Calculations on t-O2Zr (+1.5% shear strain between [001] and [110]) with GLLB-SC (remark: doubtful) yield a hole mass (harmonic mean over directions) of 1.832 m_e.